* Cu4InLu (space group F-43m, No. 216), biaxial ε∥ = +1.2%, (001) plane: hybrid DFT (HSE06) theoretical band gap 0.0 eV
* BaSrMg4 (space group F-43m): hybrid DFT (HSE06) theoretical band gap 0.0 eV
* beta-cristobalite-type GeO2 (space group I-42d, No. 122), +1.2% uniaxial deformation along [001]: r²SCAN-L theoretical band gap 3.9 eV; vs measured: unstrained GeO2 (rutile, P42/mnm): band gap 4.6 eV
* CaSn2Te3 (space group P-3m1, No. 164): hybrid DFT (HSE06) theoretical band gap 1.0 eV